Simulation summary

With PBEsol on HSE06 geometries, we obtain for Pd replacing Sn in cassiterite (tin dioxide) (charge -1, spin 1/2, about C2h symmetry, nucleus: Sn with 6 O at 2.05 to 2.08 Å, 3.69 Å from the atom with the most spin, mean of 4 alike) (remark: the isotropic part lacks core polarization) an isotropic component of the tin-119 hyperfine tensor of -217 MHz and an anisotropic ¹¹⁹Sn hyperfine coupling constant b (A∥ = a + 2b) of -1.81 MHz.